Q: What does rev-vdW-DF2 give for a sheet of InSbO3 in R-3 (2 layers)?
A: The ionization potential (IP) is 5.62 eV.

Task: estimate the SCAN+rVV10 result for a (100) film of AgBS₂ (ca. 13 Å thick, in the ordered crystal's own setting, outermost S sites occupied by O).
Answer: ionization potential (IP) 5.87 eV

Task: estimate the TASK result for a (112̄0)-oriented CsAcSSe surface in R3m (thickness t = 8.9 Å).
Answer: ionization potential (IP) 4.09 eV

Task: estimate the rev-vdW-DF2 result for a sheet of 2H-WTe₂ in P6₃/mmc (2 layers thick).
Answer: ionization potential (IP) 4.87 eV

Q: What does PBEsol give for the (010) surface of Pb2HgS2I2 in C2/m (8.9 Å film)?
A: The ionization potential (IP) is 5.75 eV.

Task: estimate the LDA result for a (110) film of Cd₂ZnSe₃ (film thickness ca. 8 Å, Miller–Bravais indices {21-30} in the hexagonal parent, Te substitution at the outermost Se positions).
Answer: ionization potential (IP) 5.87 eV

Task: estimate the r2SCAN result for the (100) surface of Rb2CaSn2Se4 in C2/m (7.7 Å film).
Answer: ionization potential (IP) 4.69 eV

Q: What does r²SCAN+D3(BJ)-ATM give for a sheet of In₂S₃ in Cmc2₁ (2 layers thick)?
A: The ionization potential (IP) is 6.93 eV.

Q: What does HISS give for the (010) surface of La5PAs4 in Immm (9.1 Å film) (remark: doubtful: this k-mesh is coarse for a metal)?
A: The ionization potential (IP) is 4.04 eV.

Task: estimate the PBEsol+D3 result for a (100)-oriented Cs₂SnCl₂I₂ surface in I4/mmm (thickness t = 13.8 Å).
Answer: ionization potential (IP) 4.70 eV

Q: What does HISS+SOC give for the (100) surface of IrBiS in Pca21 (12.3 Å film)?
A: The ionization potential (IP) is 5.00 eV.

Task: estimate the SOGGA result for a (001)-oriented perovskite MnTiO₃ surface (thickness t = 10.2 Å) (remark: not the ground state).
Answer: ionization potential (IP) 4.81 eV

Q: What does HSE06 give for a (010)-oriented LaCuO₃ surface in Pbcm (thickness t = 6.3 Å)?
A: The ionization potential (IP) is 5.69 eV.

Q: What does optB88-vdW give for a (100)-oriented Ca₂SnO₄ surface in Pbam (thickness t = 5.7 Å)?
A: The ionization potential (IP) is 5.21 eV.

Q: What does HSE03 give for a (001)-oriented pseudobrookite Sc₂TiO₅ surface (thickness t = 15.0 Å)?
A: The ionization potential (IP) is 8.15 eV.

Task: estimate the HISS result for a (101̄1)-oriented SrAg₂Te₂ surface in P3̄m1 (thickness t = 14.2 Å).
Answer: ionization potential (IP) 5.00 eV

Task: estimate the r2SCAN result for a (010)-oriented CaBi₂O₄ surface in Fdd2 (thickness t = 14.9 Å).
Answer: ionization potential (IP) 4.84 eV

Task: estimate the LDA result for a (001)-oriented GeO₂ surface in C2/m (thickness t = 10.5 Å).
Answer: ionization potential (IP) 8.59 eV

Task: estimate the LDA result for a (100)-oriented CaAlSi surface in I4₁md (thickness t = 4.2 Å).
Answer: ionization potential (IP) 3.30 eV

Q: What does r²SCAN+D3(BJ) give for a sheet of HfPt₂S₃Se₃ in Cm (1 monolayer) (remark: doubtful)?
A: The ionization potential (IP) is 5.82 eV.

Task: estimate the HSE06 result for a (100)-oriented InGa₄PAs₄ surface in Imm2 (thickness t = 8.1 Å).
Answer: ionization potential (IP) 5.31 eV

Q: What does PBEsol give for a (112̄0)-oriented Al₂NP surface in R3m (thickness t = 5.2 Å)?
A: The ionization potential (IP) is 5.22 eV.

Task: estimate the r²SCAN+D3(BJ)-ATM result for a (010)-oriented Rb₂PdO₂ surface in Immm (thickness t = 12.3 Å).
Answer: ionization potential (IP) 2.45 eV

Task: estimate the r2SCAN result for a (112̄0)-oriented BaIrGaO₆ surface in P312 (thickness t = 7.8 Å).
Answer: ionization potential (IP) 5.96 eV